Na2CrMoO4 [#10] by r2SCAN+U → largest atomic moment 2.47 μB, magnetisation 0.00 T, lead of parallel spins over the best other order -86.2 meV per magnetic atom
Rb2PuCl6 [#186] by r2SCAN+rVV10 (remark: the magnetic order is undecided) → net moment 0.44 μB/atom
Pt3As2P4 [Pbca] by hybrid DFT (HSE06) → calculated least direct gap 1.49 eV, calculated band gap with spin-orbit coupling 1.23 eV
Tl2Cu2SnSe4 [#72] by hybrid DFT (HSE06) → calculated band gap 0.28 eV